Ba(C2H5O7P2)(H2O)6⁻ (aq), tricapped trigonal prismatic, singlet, ligand bound by 3 phosphoryl O, protonated at alcohol O and phosphoryl O; ligand, in any protonation state: 1-hydroxyethane-1,1-diphosphonate by ωB97M-V/SMD//B3LYP-D4 with 12 explicit outer waters -> total intrinsic atomic orbital charge on the outer waters -0.11 e
amorphous Ga-Zn-O with Ga:Zn = 1:1, O atom (bonded to 2 Ga and 1 Zn; 3.23 Å from the defect) at an O vacancy (charge 0; the missing O was bonded to 2 Ga and 1 Zn; nearest metals Zn at 1.5 Å, Ga at 1.6 Å, Ga at 2.5 Å, Zn at 3.0 Å and Ga at 3.3 Å) by HSE06 on r2SCAN geometries (remark: such values missed their lab check; a learned potential made the glass) -> quadrupole coupling C_Q of ¹⁷O 6.07 MHz
monoclinic HfO2 in P21/c, vacancy of O next to a vacancy of O, on the O site with 4 Hf neighbours at a mean 2.20 Å and the O site with 4 Hf neighbours at a mean 2.20 Å, net spin 1 μB at charge -1 and 0 μB at charge -2 by DD-r2SCAN (remark: the spin is unsure; a lower electronic state was found) -> mass-weighted displacement ΔQ between the charge states (-1/-2) 1.98 amu^½ Å, largest displacement of an atom between the charge states (-1/-2) 0.08 Å
unmodified AlN (10-10) surface, ordered monolayer of the phosphonic acid C10H6F17O3P (R-PO(OH)2 → RPO3H* + H*, R = 1H,1H,2H,2H-perfluorodecyl, H* on a surface anion), 3.24 molecules/nm², 1 per cell by r2SCAN+rVV10 on rev-vdW-DF2 geometries (remark: not checked against measurements; protons moved, so the layer isn't quite the equation's product) -> reaction energy per molecule (from the uncoated surface and the gas, negative if favourable) -7.82 eV
vacant Si site near the boundary between Al2O3 and a Si(001) substrate, in Si, 8.6 Å from interface 1 (upper Si(001) face in contact with Al2O3), site coordinated by 4 Si by DFT-r2SCAN (remark: one site in one model; shallow levels aren't counted; a nearby site is lower; a lower state of another sort isn't counted; the defect moves or rebonds away from this site) -> stable charge with the Fermi level at the VBM of Si 1 e, stable charge with the Fermi level at the CBM of Si -1 e
adsorbed CH3CH(CH3)NH2 on the Al/Cu-terminated (001) facet of the η2 phase of CuAl (lattice parameters a > c > b) by detailed balance with unit sticking on r2SCAN+rVV10//rev-vdW-DF2 (remark: the same calculation in rev-vdW-DF2 missed its lab check on binding energies) -> log10 of the desorption rate constant in s⁻¹ (200 °C) 1.4, log10 of the desorption rate constant in s⁻¹ (300 °C) 4.1, log10 of the desorption rate constant in s⁻¹ (400 °C) 5.9
elementary step *CH3CH(CH3)OH → *CH3CH(CH2)OH + *H on Ir(111) in the presence of 1.9 adsorbed MeCp per nm², surface cell area 1.61 nm² by harmonic transition-state theory on rev-vdW-DF2 (remark: this method missed its lab check on clean surfaces' barriers; any barrier to entering the layer is left out; may be too fast, as any rise to the separated fragments isn't counted) -> log10 of the reaction probability per collision from the gas (300 °C, if the layer doesn't block it) -5.1
4H-SiC, antisite C on the Si sublattice complexed with a Mg dopant on a Si site, 4H polytype, charge -1, spin 1/2, on the quasi-cubic site of Si and the quasi-cubic site of Si, about C1 symmetry, nucleus: Mg with 4 C at 2.07 to 2.26 Å, part of the defect, 2.26 Å from the atom with the most spin by PBEsol on HSE06 geometries -> quadrupole coupling eQVzz/h of ²⁵Mg 15.2 MHz, net spin on the atom (in its Voronoi cell) 0.052 electrons
amorphous Ga-Zn-O with Ga:Zn = 2:1, O atom (bonded to 2 Ga and 1 Zn; 3.21 Å from the defect) at interstitial H (charge -1; as H on metal; nearest metals Ga at 1.6 Å, Zn at 1.8 Å, Ga at 2.9 Å, Ga at 3.2 Å and Zn at 3.2 Å) by LAK on r2SCAN geometries (remark: such values missed their lab check; a learned potential made the glass; usually not the lowest form at this charge) -> quadrupole coupling C_Q of ¹⁷O 5.59 MHz
TiB2 in P6/mmm, Fe on B's site by PBEsol on r2SCAN geometries (remark: not checked against measurements; may not be converged with the cell's size) -> solution energy (against bulk Fe and bulk B) 4.87 eV
3C-GaP, Zn dopant on a Ga site complexed with a P vacancy defect, most favourable atomic arrangement for each defect charge by DD-r2SCAN (remark: not checked against measurements) -> transition level above valence band (0/-1) 1.50 eV, pressure coefficient of the transition level's height above the valence band (0/-1) -25 meV/GPa, pressure coefficient of the transition level's depth below the conduction band (0/-1) 7 meV/GPa
α-cristobalite SiO2(101) with 4.9 single silanols per nm², band of the skeletal bend at B bonded to two Cl and O (one mode per cell) at the reacting site after the step O-H* + BCl3 → O-BCl2* + HCl, 1.6 nm² cell by DFT-PBEsol (remark: not checked against measurements; the product may have lower forms; less sure, as it couples to atoms that were held) -> infrared intensity (per cell, field normal to the surface) 0.1 km/mol
regular Ge-Ge bond decorated with 2 F near the Ge(001)/GeO2 interface, located in Ge, interface 1 at a distance of 1.1 Å by DFT-HSE06 (remark: one site in one model; shallow levels aren't counted) -> stable charge across the gap of Ge 0.00 e
Pd2Al3 in P-3m1, #164, free-standing wire, 0.76 nm across and running along [2-1-10],, 12-atom Al7Pd5 repeat unit by PBEsol on rescaled r2SCAN geometries (remark: not checked against measurements; partly reconstructed from the ideal cut) -> excess energy over the bulk crystal (0 K, surplus atoms referred to Pd metal) 0.969 eV/atom, excess energy per nominal surface area (0 K, surplus atoms referred to Pd metal) 1.86 J/m²
β-Si3N4(0001) with surface group densities of 6.0 nm⁻² for NH2 and 6.0 nm⁻² for NH, etch step (*N)2(*NH)SiBr + H2O(g) → (*N)2(*NH)Si(OH) + HBr(g) (H2O replacing Br), 1.50 nm² surface cell by HSE06-D3(BJ)//r2SCAN+rVV10 (remark: not checked against measurements) -> adsorption energy before reaction (negative if bound) -0.48 eV, reaction energy (from the separated reactants to the separated products) 0.19 eV, reaction energy (from the separated reactants to the separated products, at the best site found) -0.18 eV, reaction energy (from the separated reactants to the adsorbed products, before desorption) -0.30 eV
bare Pd(111), O atom (bonded to C, and to Pd of the surface; accepting an H bond from O) of intact adsorbed hexafluoroacetylacetone (enol), coverage 0.95 per nm² by PBEsol ΔSCF on r2SCAN+rVV10 geometries (remark: not checked against measurements) -> core-level O 1s binding-energy shift (relative to O bonded to C in gaseous Hhfac, after adding the adsorbate-free surface's work function) -3.14 eV
clean Al(111), reaction Pt(MeCp)Me3 → Pt(MeCp)Me2* + Me* (dissociative adsorption), 1.10 nm² surface cell by r2SCAN+rVV10 -> zero-point correction to the activation barrier (from the adsorbed state) -0.04 eV, zero-point correction to the transition-state energy (relative to the separated reactants) -0.08 eV, zero-point correction to the adsorption energy before reaction -0.04 eV
hydroxylated wurtzite ZnO(0001) surface with 5.6 OH per nm² in bridge sites, surface O atom (bonded to 3 Zn, and to In of the adsorbate; level with the adsorbate-free surface's top heavy atom) beside the adsorbed product of the step O-H* + InMe2(dmp) → O-InMe(dmp)* + CH4 (dmp = 3-dimethylaminopropyl), areal coverage of 0.92 per square nanometer by r2SCAN on r2SCAN+rVV10 geometries (remark: the slab has an unscreened polarization field; the product may have lower forms) -> Bader charge of O (ground state) -1.26 e, Bader charge of O (with the core hole, counting its charge) -0.81 e
H3PO4-mediated aqueous Si–N bond hydrolysis in the Si(OSiH3)(NH2)2-NHSiH3 cluster model of SiO_xN_y, 3 additional explicit water molecules, 1 M etchant, associative mechanism by r2SCAN-D4/SMD//B3LYP-D4 (remark: this method missed its lab check; no saddle was found, so a constrained structure stands in for it) -> Gibbs energy of the first transition state relative to the separated reactants (Si-O forms, 25 °C) 7.2 kJ/mol
α-Al2O3, Y dopant on an Al site complexed with an Al vacancy defect, most favourable atomic arrangement for each defect charge by DD-r2SCAN (remark: not checked against measurements) -> transition level above valence band (-1/-3) 2.93 eV, pressure coefficient of the transition level's height above the valence band (-1/-3) 13 meV/GPa, pressure coefficient of the transition level's depth below the conduction band (-1/-3) 37 meV/GPa
amorphous Ga-Zn-O with Ga:Zn = 5:1, O atom (bonded to 3 Ga; 2.55 Å from the defect) at interstitial H (charge -1; as H on metal; nearest metals Ga at 1.6 Å, Ga at 1.6 Å, Ga at 2.9 Å, Ga at 3.0 Å and Ga at 3.3 Å) by HSE06 on r2SCAN geometries (remark: such values missed their lab check; a learned potential made the glass; usually not the lowest form at this charge) -> quadrupole coupling C_Q of ¹⁷O 6.80 MHz
Nb4N3 in I4/mmm, #139, vacancy-assisted La migration, on the Nb sublattice, in a pair with one Nb vacancy by RPBE on r2SCAN geometries (remark: not checked against measurements; activation energies built on it missed their lab check) -> migration barrier (within the (001) plane) 3.09 eV, upper bound on the migration barrier (in all three dimensions) 4.29 eV, top of the highest hop in which the guest moves (above the lowest guest-vacancy pair) 2.82 eV
amorphous In-Zn-O with In:Zn = 1:3, O atom (neighbours Zn at 1.88 Å (which has 3 O), Zn at 1.95 Å (4 O), Zn at 1.99 Å (4 O), Zn at 2.00 Å (4 O); 3.8 Å from the defect) at an O vacancy with one H 3.4 Å away (charge -1; as H on metal; the missing O was bonded to 3 In and 1 Zn; the metals nearest to the vacant site are In at 1.7 Å, Zn at 2.0 Å, Zn at 2.2 Å, Zn at 2.7 Å and Zn at 3.0 Å) by HSE06 ΔSCF on r2SCAN geometries (remark: not checked against measurements; a learned potential made the glass; it may ionize in a larger cell; metals trap two of the electrons, and in HSE06 such forms are almost never as stable as charge +1; without the cell's charged background, about 0.2 eV higher per unit of positive charge) -> core-level O 1s binding-energy shift (relative to its element's mean in the defect-free film) 0.77 eV
pre-reaction complex of the gas-phase protolysis Pt(CH3O)F5 + CH3OH → Pt(CH3O)2F4 + HF, triplet spin state by ωB97X-D3(BJ) (remark: a species has a lower, rearranged form) -> entropy at 298 K and 1 bar relative to the separated reactants -161.0 J/(mol K)